Simulation summary

| Formula | Space group | Theory | Wavelength of the reflectance dip [nm] | Reflectance at the local minimum of the reflection spectrum [%] |
|---|---|---|---|---|
| BaLa2Te3 | Immm | r2SCAN+rVV10 | 560 | 9 |
| Sc4NiRu2Sn | R-3m | r²SCAN | 560 | 37 |
| CaAg6Ge2 | P4/mmm | r²SCAN | 600 | 58 |
| ordered Zr0.75Ti0.25Rh | P4/mmm | r²SCAN | 450 | 44 |
| ScRhAu2 | I4/mmm | r²SCAN | 690 | 49 |
| Ba2LaRhO6 | Fm-3m | r²SCAN | 540 | 8 |
| Ca8AuGa2 | C2/m | r²SCAN | 570 | 53 |
| La3RhIn3Pb2 | P-62m | r²SCAN | 560 | 48 |
| Ta3Zn | P4/mmm | r²SCAN | 440 | 51 |
| TiRhPd | P6_3/mmc | r²SCAN | 440 | 58 |
| BaSr2Ga4 | Immm | r²SCAN | 530 | 39 |
| AgAsSeS | Pm | r²SCAN | 460 | 35 |
| MgIr4Zn2Ge | P4/mmm | r²SCAN | 690 | 44 |
| Sr3Ni3Cu | Cmcm | r²SCAN | 510 | 47 |
| Ba2Zn2In | C2/m | r²SCAN | 420 | 49 |
| CaLa2As2 | P4/mbm | r2SCAN+rVV10 | 580 | 32 |
| Yb2FeS4 | Fd-3m | r²SCAN | 390 | 19 |
| MgPdCuSi | F-43m | r²SCAN | 700 | 16 |
| TiFe6Ge | P4/mmm | r²SCAN | 550 | 50 |
| SrBi(BO3)2 | C2/c | r²SCAN | 690 | 7 |
| Mg6RhBi2 | Immm | r2SCAN+rVV10 | 690 | 34 |
| LaMgIr4 | F-43m | r²SCAN | 530 | 62 |
| Ba2Pt7Al12 | P-6 | r²SCAN | 430 | 43 |
| CaNi3PdB | P6/mmm | r²SCAN | 720 | 52 |